Calculated properties

Calculations on the F interstitial next to Zn at a substitutional site in diamond cubic Si (Fd$\bar{3}$m) (charge +1, spin 1, about Cs symmetry, nucleus: Si with 4 Si at 2.34 to 2.36 Å, 5.76 Å from the atom with the most spin) with PBEsol on HSE06 geometries (remark: the ground state is unsure; not fully relaxed; sensitive to the k-mesh; the isotropic part lacks core polarization) yield an isotropic ²⁹Si hyperfine coupling a of -2.82 MHz and an axial ²⁹Si hyperfine coupling b (A∥ = a + 2b) of -0.68 MHz.